{"formula": "clean Mo(110)", "case": "band of the bend of CH bonded to two C and Ru (mixed with the C-C stretch of CH bonded to two C and Ru; the 3rd highest in wavenumber of 6 such; 2 modes per cell) at the reacting site after the step RuCp2 → Ru(C5H5)* + C5H5*, 1.1 nm² supercell", "xc": "r²SCAN+rVV10", "remark": "the product may have lower forms", "contribution of the assigned motion to the band [%]": 77}
{"formula": "H2O* dissociating to OH* + H* on Ru(0001) at 3.1 Me-amd/nm²", "case": "1.59 nm² cell, Me-amd: N,N'-dimethylacetamidinate", "xc": "harmonic transition-state theory on optB88-vdW//rev-vdW-DF2", "remark": "the same calculation in rev-vdW-DF2 missed its lab check on clean surfaces' barriers; any barrier to entering the layer is left out", "log10 of the reactive sticking coefficient at 300 °C, neglecting site blocking by the layer": -2.0}
{"formula": "Ge", "case": "substitutional bismuth adjacent to substitutional carbon (Bi_Ge–C_Ge), spin magnetic moments of 0 and 1 μB in charge states +1 and 0, respectively", "xc": "DFT (r2SCAN)", "remark": "such barriers missed their lab check, and real ones can be far lower", "classical activation energy for hole capture at charge 0, from the CC diagram [eV]": 0.00}
{"formula": "short-circuited TiC(111)/Zn0.67Mg0.33O(0001)/TiC(111) capacitor with a wurtzite film and Ti-terminated electrodes", "case": "rock-salt TiC contacts strained to fit a film 8 cation layers thick, ordered alloy with the less common cation in zigzag chains, single polarization domain", "xc": "r²SCAN+rVV10", "remark": "not checked against measurements; the electrode is strained by up to 6.1%; an interface reacted; carriers spilled into the film in r2SCAN+rVV10, so barriers and fields reflect a pinned band edge, not the interface", "internal electric field along the film normal (positive along the polarization) [MV/cm]": 7.1}
{"formula": "Ge-Ge bond scission of the Ge model cluster Ge(OH)3-GeH3 by H3O⁺-mediated acid hydrolysis in water", "case": "3 added explicit waters, c(etchant) = 1 mol/L, along the associative path", "xc": "r²SCAN-D4/SMD//B3LYP-D4", "remark": "this method missed its lab check; the change with temperature is unreliable; probably too high, as the hydronium must stay beside the bond; ωB97M-V's barriers for Ge and SiGe are far above those from measured etch rates", "log10 k (Eyring, per bond, k in s⁻¹, 80 °C, 1 M etchant)": -17.8, "log10 k (Eyring, per bond, k in s⁻¹, 160 °C, 1 M etchant)": -14.3}
{"formula": "alpha-quartz SiO2", "case": "phosphorus-on-silicon substitution adjacent to a sulfur-on-oxygen substitution (P_Si–S_O), charge 0, spin 1/2, about C1 symmetry, nucleus: O with 1 P at 1.63 Å and 1 Si at 1.64 Å, 1.63 Å from the atom with the most spin", "xc": "hybrid DFT (HSE06)", "remark": "this charge is never the stable one", "¹⁷O Fermi contact term [MHz]": -90.2, "axial component of the ¹⁷O hyperfine tensor, (A∥ − A_iso)/2 [MHz]": -25.9, "¹⁷O quadrupole coupling constant [MHz]": -6.00, "quadrupolar asymmetry parameter ηQ": 0.54, "atomic spin population (Voronoi partitioning) [electrons]": 0.147, "net s-electron spin within the atom's projector augmented-wave sphere [electrons]": 0.010}
{"formula": "(2×1) Si(100) with F on every dimer atom, one each", "case": "etch step F(g) → F (on its neighbour Si), with the surface's Si-Si parted (the first reaction of F• near the Si-Si back bond of (*Ge)(*Si)SiF2; once the site has reacted with 1 F2; Ge in place of one of the site's Si neighbours), surface unit cell of 1.18 nm²", "xc": "r²SCAN+rVV10", "remark": "this method missed its lab check on barriers; another bond may react more easily; no saddle was found; semilocal DFT tends to lower or remove radicals' barriers", "ΔE‡ relative to the initial state [eV]": 0.00}
{"formula": "amorphous In-Zn oxide (In:Zn = 1:1)", "case": "In atom (with a share of the trapped electrons; neighbours O at 2.13, 2.14, 2.19 and 2.33 Å; nearest metal In at 2.92 Å; 2.01 Å from the defect) at an O vacancy (charge 0; the missing O was bonded to 4 In; nearest metals In at 1.4 Å, In at 2.0 Å, In at 2.4 Å, In at 2.5 Å and Zn at 3.3 Å)", "xc": "LAK on r²SCAN geometries", "remark": "such values missed their lab check, which had only other elements; a learned potential made the glass", "¹¹⁵In NMR quadrupolar coupling parameter C_Q [MHz]": -212, "ηQ": 0.58}
{"formula": "gaseous AlMe(nBu)", "case": "name: butyl(methyl)aluminium", "xc": "binary-encounter-Bethe (BEB) theory on G0W0 levels//ωB97X-D3(BJ)", "remark": "not checked against measurements", "total electron-impact ionization cross section Q_ion(50 eV) [Å²]": 18.5, "total electron-impact ionization cross section Q_ion(70 eV) [Å²]": 19.1, "total electron-impact ionization cross section Q_ion(100 eV) [Å²]": 18.1, "total electron-impact ionization cross section Q_ion(200 eV) [Å²]": 13.9, "total electron-impact ionization cross section Q_ion(500 eV) [Å²]": 7.90, "total electron-impact ionization cross section Q_ion(1000 eV) [Å²]": 4.73}
{"formula": "amorphous ternary oxide containing indium and zinc in a mole ratio of 1 to 3", "case": "Zn atom (neighbours O at 1.97, 2.00 and 2.06 Å; H at 1.63 Å; nearest metal Zn at 2.89 Å; 1.63 Å from the defect) at an O vacancy with one H 3.4 Å away (charge -1; as H on metal; the missing O was bonded to 4 Zn; the metals nearest to the vacant site are In at 1.8 Å, Zn at 1.9 Å, Zn at 1.9 Å, Zn at 2.7 Å and Zn at 3.1 Å)", "xc": "LAK on r²SCAN geometries", "remark": "such values missed their lab check; a learned potential made the glass; it may ionize in a larger cell; metals trap two of the electrons, and in HSE06 such forms are almost never as stable as charge +1; the sign means little, as η is near 1", "C_Q(⁶⁷Zn) [MHz]": -18.0, "ηQ": 0.98}
{"formula": "vapor-phase ligand metathesis of Ta(CH3)F4 with Al(CH3)3 giving Ta(CH3)2F3 and Al(CH3)2F", "xc": "ωB97M-V//ωB97X-D3(BJ)", "remark": "not checked against measurements", "enthalpy change of the reaction at 298 K [kJ mol⁻¹]": -20.0, "ΔGr at 1 bar and 100 °C [kJ mol⁻¹]": -22.5, "ΔGr at 1 bar and 200 °C [kJ mol⁻¹]": -23.4, "ΔGr at 1 bar and 300 °C [kJ mol⁻¹]": -24.4, "ΔGr at 1 bar and 400 °C [kJ mol⁻¹]": -25.4}
{"formula": "reactant complex (RC) of the oxidative addition MoBr4(g) + H2O(g) → MoH(OH)Br4(g)", "case": "on the triplet surface", "xc": "PW6B95-D3(BJ)//ωB97X-D3(BJ)", "remark": "not checked against measurements", "enthalpy relative to the separated reactants at 298 K [kJ mol⁻¹]": -52.3}